DFT results

With r²SCAN ΔSCF, we obtain for interstitial Ir in monoclinic HfO2 (P21/c) (charge +3, atom: Hf with 7 O at 2.03 to 2.29 Å and 1 Ir at 2.60 Å, 2.6 Å from the defect) (remark: such values missed their lab check, which had only other elements; the frozen core may make Hf's shifts 10 to 20% too large) a core-level Hf 4f binding-energy shift (relative to the perfect crystal) of 0.46 eV, an initial-state part of the Hf 4f shift (relative to the perfect crystal) of 0.58 eV and a final-state (screening) part of the Hf 4f shift (relative to the perfect crystal) of -0.12 eV.
With r²SCAN ΔSCF, we obtain for W on Hf's site in HfZrO4 (Pc) (polar orthorhombic phase, Hf and Zr in alternate (001) planes, charge +2, atom: Hf with 7 O at 2.02 to 2.32 Å, 3.8 Å from the defect) (remark: such values missed their lab check, which had only other elements; the frozen core may make Hf's shifts 10 to 20% too large) a core-level Hf 4f binding-energy shift (relative to the perfect crystal) of 0.35 eV, an initial-state part of the Hf 4f shift (relative to the perfect crystal) of 0.35 eV and a final-state (screening) part of the Hf 4f shift (relative to the perfect crystal) of 0.00 eV.
Calculations on an added Hf atom (bonded to 5 O at 1.91 to 2.16 Å; 1.4 Å into the amorphous SiO2 from the interface) at interstitial Hf (charge +4; 1.4 Å into the amorphous SiO2 from the interface) in a stack of monoclinic HfO2(001) film on an amorphous SiO2 substrate with r²SCAN ΔSCF on HSE06 geometries (remark: atoms' shifts narrowly missed their lab check; one small model of the interface; includes a wider rearrangement of the stack; atoms move off their sites; the frozen core made Hf's shifts 21% too large in test molecules; includes this model's interface dipole) yield a core-level Hf 4f binding-energy shift (relative to the mean line inside the monoclinic HfO2 without the defect) of 1.83 eV.
With PBEsol ΔSCF on r²SCAN geometries, we obtain for a Hf atom (bonded to 8 O at 2.07 to 2.42 Å; 3.3 Å into the amorphous HfO2 from the electrode's outer plane) in a stack of amorphous HfO2 between TiN(001) electrodes with 5.2 more O per nm² (remark: atoms' shifts narrowly missed their lab check; one small model of the interface; the stack has a lower, rebuilt form; the shift's zero is unsure by a few tenths of an eV; the frozen core made Hf's shifts 21% too large in test molecules) a core-level Hf 4f binding-energy shift (relative to the mean line 3 to 5.5 Å from the metal in the amorphous HfO2) of 0.57 eV, an initial-state part of the Hf 4f shift (relative to the mean line 3 to 5.5 Å from the metal in the amorphous HfO2) of 0.76 eV and a final-state (screening) part of the Hf 4f shift (relative to the mean line 3 to 5.5 Å from the metal in the amorphous HfO2) of -0.19 eV.